First-principles data

Q: What does r²SCAN ΔSCF on r²SCAN+rVV10 geometries give for a surface Ru atom (bonded to 9 Ru, and to N and Hf of the adsorbate; 0.2 Å above the adsorbate-free surface's top heavy atom; one of 2 alike) beside intact adsorbed Hf(NEt2)4 on bare (0001)-oriented ruthenium surface (θ = 0.63 nm⁻²) (remark: its lab check passed, but had no case like this)?
A: The core-level Ru 3d5/2 binding energy (from the Fermi level, calibrated to one measured line) is 279.72 eV, the core-level Ru 3d5/2 binding-energy shift (relative to the substrate's own line) is -0.28 eV, the initial-state part of the Ru 3d5/2 shift (relative to the substrate's own line) is -0.28 eV and the final-state (screening) part of the Ru 3d5/2 shift (relative to the substrate's own line) is 0.00 eV.